DFT results

Q: What does HISS give for a two-dimensional structure of In2SSe2 (C2/m) (1-layer slab)?
A: The calculated bandgap energy is 2.8 eV.

Q: What does r²SCAN give for the PtSbSe (11-20) surface (P3m1) (3.9 Å thick film)?
A: The calculated bandgap energy is 0.0 eV.

Task: estimate the HSE06 result for the Au2GaSb (1 1 0) surface (I-42d) (8.0 Å thick film).
Answer: calculated bandgap energy 0.0 eV

Q: What does HSE06 give for the YPd2Ge2 (1 0 0) surface (I4/mmm) (6.3 Å thick film)?
A: The calculated bandgap energy is 0.0 eV.